[BLYP] ScAlInTe4 in Imma (remark: doubtful: it includes the strain energy of another functional's geometry): mixing energy relative to ScIn2Te4 and ScAl2Te4 in the Imma structure = -2.290 meV per atom